With HSE06, we obtain for Ga_As–H_i in gallium arsenide GaAs (charge 0, spin 1/2, about Cs symmetry, nucleus: As with 4 Ga at 2.43 to 2.46 Å, 3.87 Å from the atom with the most spin) (remark: the isotropic part lacks core polarization; in a test radical the isotropic part was over 25% off the all-electron value) an isotropic part of the ⁷⁵As hyperfine interaction of 40.5 MHz and a ⁷⁵As dipolar hyperfine coupling A_dip (A∥ = A_iso + 2A_dip) of 23.4 MHz.